First-principles data

[r2SCAN] amorphous InGaZnO4 (cooled at 270 K/ps), Ga atom (bonded to 5 O; 3.42 Å from the defect) at interstitial H (charge -1; as a hydroxyl; nearest metals Ga at 2.3 Å, Ga at 2.6 Å, In at 2.9 Å, Ga at 2.9 Å and Zn at 3.0 Å) (remark: not checked against measurements; a learned potential made the glass; metals trap two of the electrons, and in HSE06 such forms are almost never as stable as charge +1; includes a lasting rearrangement of the glass; without the cell's charged background, about 0.2 eV higher per unit of positive charge; with the core hole its sign may differ): initial-state Ga 1s binding-energy shift (relative to its element's mean in the defect-free film) = 0.25 eV, initial-state Ga 1s binding-energy shift (relative to the same atom without the defect) = -0.04 eV